| formula | symmetry | functional | result |
|---|---|---|---|
| HfTi₂Sn | #123 | r2SCAN | mean Bader charge (Hf) 0.38 e; mean Bader charge (Ti) 0.62 e; mean Bader charge (Sn) -1.62 e |
| AgBeAsO₄ | #82 | r2SCAN | mean Bader charge (Ag) 0.71 e; mean Bader charge (Be) 1.77 e; mean Bader charge (As) 2.88 e; mean Bader charge (O) -1.34 e |